Simulation summary

YAl [Pm-3m], Sr substituting for Y, 1 in 16; PET-OMat-S (machine-learned potential); substitution energy: 1.02 eV
KNaCdSnS4 (100) surface [I-4], 13.9 Å film; r2SCAN; ionization potential: 6.27 eV
ScGe2 [P21/m]; BLYP; density of states within about 0.4 eV of the Fermi level: 0.428 states/eV per atom
La2Rh3Ge [P6_3/mmc], point defect Sb_Ge, 1 in 6; HSEsol; density of states within about 0.4 eV of the Fermi level: 0.510 states/eV per atom